Simulation summary

With r²SCAN on HSE06 geometries, we obtain for Ag replacing Si (Ag$_{Si}$) in 4H-silicon carbide (space group P6$_3$mc) (4H polytype, charge -1, spin 1, on the hexagonal site of Si, about C3v symmetry, nucleus: C with 3 Si at 1.83 to 1.84 Å and 1 Ag at 2.14 Å, with the most spin, mean of 3 alike) (remark: in a test radical the isotropic part was over 25% off the all-electron value) a carbon-13 contact hyperfine coupling of 31.8 MHz and an axial component b of the carbon-13 hyperfine tensor (A∥ = a + 2b) of 17.2 MHz.
With PBEsol on HSE06 geometries, we obtain for the Ge–Mg complex (Ge$_{C}$–Mg$_{C}$) in diamond (carbon) (charge +1, spin 1/2, about Cs symmetry, nucleus: C with 4 C at 1.52 to 1.55 Å, 2.31 Å from the atom with the most spin, mean of 2 alike) a carbon-13 contact hyperfine coupling of 12.3 MHz, an axial component b of the carbon-13 hyperfine tensor (A∥ = a + 2b) of 4.21 MHz and an atomic spin population (Voronoi partitioning) of 0.029 electrons.